First-principles data

freestanding (0001)-oriented film of wurtzite GaN (P63mc, 6 cation layers thick), 2×2 cell, with 2 × (NH2⁻ added on the positive face and H⁺ added on the negative face) per 35 Å² cell by LDA on r2SCAN+rVV10 geometries (remark: not checked against measurements; unsure, as the film's gap is nearly or fully closed in r2SCAN+rVV10; includes the effect of the field from its faces' net charge) -> slab energy in excess of the bulk crystal and free NH3 at 0 K, divided by the total area of both surfaces 1.121 J/m2, total energy referenced to the bulk P63mc wurtzite crystal and isolated NH3 molecules (T = 0 K) 204.9 meV per cation, ΔE per surface charge pair added by NH3 uptake, vs. the bare slab (negative if favorable) -4.608 eV
amorphous Si52N56H16 (a model of Si-rich SiN:H at 13 at.% H concentration), one N2 molecule by PBE0-D3(BJ) on r2SCAN+rVV10 geometries (remark: not checked against measurements; the glass is a bond-switching model; for the intact gas, which may also react with the glass) -> solution energy E_sol at the lowest-energy site (gas-phase reference, negative = bound, median over 5 simulation cells) -0.04 eV
gaseous Ru(allyl)I(CO), name: (allyl)(carbonyl)iodoruthenium by CCSD(T)//ωB97X-D3(BJ) (remark: not checked against measurements; probably a little low, as the bonds to iodine come out too short) -> electron affinity at the fixed neutral geometry 0.92 eV, first VDE of the corresponding monoanion 2.95 eV
reaction Ti(CH3CH(CH3)O)4(g) + 2 SiH3Cl(g) → TiSi2(s) + 4 CH3C(CH3)O(g) + 4 H2(g) + 2 HCl(g) by rev-vdW-DF2 (remark: this method missed its lab check, putting depositions too far uphill) -> reaction energy (electronic) 6.66 eV, ΔG_rxn (200 °C, each gas at 1 bar) 1.15 eV, ΔG_rxn (300 °C, each gas at 1 bar) 0.16 eV, ΔG_rxn (400 °C, each gas at 1 bar) -0.82 eV
a-Ga-Zn-O (cation ratio Ga:Zn = 5:1), 60 Ga atoms, defect-free, quenched sample 7 by DFT (r2SCAN) (remark: not checked against measurements; a learned potential made the glass) -> width (standard deviation) of the distribution of initial-state 1s shifts over gallium atoms 0.26 eV, minimum minus mean Ga 1s binding energy in the initial-state approximation -0.59 eV, largest positive deviation of the initial-state Ga 1s core-electron binding energy (CEBE) from its mean over the atoms 0.52 eV
beta-Ga2O3 (C2/m), Ti on Ga's site next to a vacancy of Ga, charge +1, spin 1/2, on the Ga site with 4 O at a mean 1.84 Å and the Ga site with 4 O at a mean 1.84 Å, about C2 symmetry, nucleus: Ga with 4 O at 1.82 to 1.87 Å, 3.53 Å from the atom with the most spin, mean of 2 alike by hybrid DFT (HSE06) (remark: the ground state is unsure; may be spin-contaminated) -> CQ(⁶⁹Ga) -24.2 MHz, quadrupole asymmetry parameter 0.41, local spin population from Voronoi analysis 0.004 electrons, site-projected net spin of s character (PAW sphere) 0.003 electrons, atomic p spin population ρp (PAW sphere) 0.006 electrons, d-orbital spin population in the atom's PAW sphere -0.003 electrons
gas-phase addition MoO2Cl2 + SiH3N(CH3)2 → MoO(N(CH3)2)(SiH3O)Cl2 by transition-state theory with Eckart tunneling on ωB97M-V//ωB97X-D3(BJ) (remark: not checked against measurements; may be far slower at low pressure) -> log₁₀ reaction probability per collision (100 °C, high-pressure limit) -9.5, log₁₀ reaction probability per collision (200 °C, high-pressure limit) -9.0, log₁₀ reaction probability per collision (300 °C, high-pressure limit) -8.7, log₁₀ reaction probability per collision (400 °C, high-pressure limit) -8.4
the reactant complex of the gas-phase oxidative addition Rh(MeCp) + HBr → RhH(MeCp)Br, triplet by ωB97X-D3(BJ) -> S − ΣS(free reactants) at 298 K, 1 bar -118.2 J/(mol K), total Hirshfeld charge of the reactant 1 fragment -0.15 e, excess of spin-up over spin-down electrons on the first reactant's atoms 1.93